ZnGa2O4 spinel by CHGNet 0.3.0 (machine-learned potential) → average volume per atom 10.8 A^3/atom